Simulation summary

We ran HSE06 on r2SCAN geometries on a Ga atom (bonded to 4 O; 3.57 Å from the defect) at an O vacancy holding one H (charge +1; as H on metal; the missing O was bonded to 3 Ga and 1 Zn; nearest metals Ga at 1.7 Å, Ga at 2.1 Å, Ga at 2.3 Å, Zn at 2.8 Å and Ga at 3.5 Å) in a-GaZnO (Ga:Zn = 5:1) (remark: such values missed their lab check; a learned potential made the glass) and found that its quadrupole coupling C_Q of ⁷¹Ga is -14.4 MHz.

We ran LAK on r2SCAN geometries on a Ga atom (bonded to 6 O at 1.88 to 2.10 Å) in a-InGaO (In:Ga = 1:5) (defect-free, quenched sample 4) (remark: such values missed their lab check; a learned potential made the glass) and found that its quadrupole coupling C_Q of ⁷¹Ga is 10.9 MHz.

We ran r²SCAN on a Ga atom (bonded to 4 O; to 5 O without the defect; 2.50 Å from the defect) at an O vacancy with one H 2.3 Å away (charge -1; as H on metal; the missing O was bonded to 2 Ga and 1 Zn; the metals nearest to the vacant site are Zn at 1.2 Å, Ga at 1.7 Å, Ga at 2.5 Å, Ga at 3.0 Å and Ga at 3.1 Å) in a-GaZnO (Ga:Zn = 2:1) (remark: such values missed their lab check; a learned potential made the glass; metals trap two of the electrons) and found that its quadrupole coupling C_Q of ⁷¹Ga is 8.8 MHz and its field-gradient asymmetry η is 0.87.

We ran r2SCAN with semicore states on a Ga atom (bonded to 4 O at 1.83 to 1.95 Å) in amorphous Ga2O3 (defect-free, quenched sample 5) (remark: such values missed their lab check; a learned potential made the glass) and found that its quadrupole coupling C_Q of ⁷¹Ga is 21.2 MHz.

We ran LAK on r2SCAN geometries on a Ga atom (neighbours O at 1.84, 1.84 and 1.86 Å; H at 1.67 Å; nearest metal Ga at 3.01 Å; 1.67 Å from the defect) at interstitial H (charge -1; as H on metal; nearest metals Ga at 1.7 Å, Zn at 1.7 Å, Ga at 2.5 Å, In at 3.5 Å and In at 3.6 Å) in amorphous In-Ga-Zn-O (In:Ga:Zn = 2:3:1) (remark: such values missed their lab check; a learned potential made the glass; usually not the lowest form at this charge; includes a lasting rearrangement of the glass) and found that its quadrupole coupling C_Q of ⁷¹Ga is -21.2 MHz and its field-gradient asymmetry η is 0.72.

When a Ga atom (bonded to 4 O; 2.41 Å from the defect) at an O vacancy (charge +2; the missing O was bonded to 1 In and 2 Ga; nearest metals Ga at 2.4 Å, In at 2.5 Å, Ga at 2.5 Å, In at 3.1 Å and Ga at 3.6 Å) in a-InGaO (In:Ga = 1:2) is calculated with r²SCAN (remark: such values missed their lab check; a learned potential made the glass; includes a lasting rearrangement of the glass), the quadrupole coupling C_Q of ⁷¹Ga is 24.1 MHz and the field-gradient asymmetry η is 0.60.

We ran LAK on r2SCAN geometries on a Ga atom (neighbours O at 1.90, 1.91, 1.94 and 2.12 Å; H at 1.58 Å; nearest metal Zn at 2.90 Å; 1.58 Å from the defect) at an O vacancy with one H 3.5 Å away (charge -1; as H on metal; the missing O was bonded to 1 In and 2 Ga; the metals nearest to the vacant site are In at 1.5 Å, Ga at 1.7 Å, In at 2.6 Å, Ga at 2.9 Å and Ga at 3.2 Å) in amorphous In-Ga-Zn-O (In:Ga:Zn = 1:2:1) (remark: such values missed their lab check; a learned potential made the glass; metals trap two of the electrons, and in HSE06 such forms are almost never as stable as charge +1) and found that its quadrupole coupling C_Q of ⁷¹Ga is -17.3 MHz and its field-gradient asymmetry η is 0.39.

We ran r²SCAN on a Ga atom (bonded to 4 O; 3.19 Å from the defect) at interstitial H (charge -1; as H on metal; nearest metals In at 1.8 Å, In at 2.0 Å, In at 2.1 Å, Ga at 3.2 Å and In at 3.5 Å) in a-InGaO (In:Ga = 2:1) (remark: such values missed their lab check; a learned potential made the glass; usually not the lowest form at this charge) and found that its quadrupole coupling C_Q of ⁷¹Ga is 7.4 MHz and its field-gradient asymmetry η is 0.58.

We ran HSE06 on r2SCAN geometries on a Ga atom (neighbours O at 1.84, 1.86 and 1.89 Å; H at 1.59 Å; nearest metal Ga at 3.06 Å; 1.59 Å from the defect) at an O vacancy holding one H (charge -1; as H on metal; the missing O was bonded to 1 In and 3 Ga; nearest metals Ga at 1.8 Å, Ga at 2.0 Å, In at 2.5 Å, Ga at 2.5 Å and Ga at 3.1 Å) in amorphous In-Ga-Zn-O (In:Ga:Zn = 1:4:1) (remark: such values missed their lab check; a learned potential made the glass; metals trap two of the electrons, and in HSE06 such forms are almost never as stable as charge +1; the sign means little, as η is near 1) and found that its quadrupole coupling C_Q of ⁷¹Ga is 8.9 MHz and its field-gradient asymmetry η is 0.95.

We ran r²SCAN on a Ga atom (bonded to 4 O; 3.75 Å from the defect) at an O vacancy with one H 2.2 Å away (charge -1; as H on metal; the missing O was bonded to 1 Ga and 3 Zn; the metals nearest to the vacant site are Ga at 1.5 Å, Zn at 1.7 Å, Zn at 1.8 Å, Zn at 2.0 Å and Ga at 3.3 Å) in a-GaZnO (Ga:Zn = 1:1) (remark: such values missed their lab check; a learned potential made the glass; metals trap two of the electrons; the sign means little, as η is near 1) and found that its quadrupole coupling C_Q of ⁷¹Ga is 20.8 MHz and its field-gradient asymmetry η is 1.